- La2MgSiO6 (R-3, No. 148), element: O, temperature: 1200, vacancies: 4: PET-MAD corrected by r²SCAN+U, by classical dynamics log₁₀ Dtr of O (or upper bound) at 1200 K for a vacancy fraction of 4% on its sublattice (classical MD, DFT-corrected potential) -6.80 cm²/s, log₁₀ O-ion conductivity (or upper bound) at 1200 K with 4% O vacancies from MD with a DFT-corrected potential -1.34 S/cm, O diffusion activation energy Ea (4% of O sites vacant, MD with a DFT-corrected MLIP) 0.75 eV